DFT results

Q: What does B3LYP-D4/C-PCM with no outer waters give for aqueous [GaCl(OH)(H2O)4]⁺ (octahedral, singlet)?
A: The Ga–Cl bond length is 2.275 Å, the Ga–OH distance is 1.859 Å, the shortest Ga–O(aqua) bond length is 2.084 Å and the longest Ga–O(H2O) bond is 2.101 Å.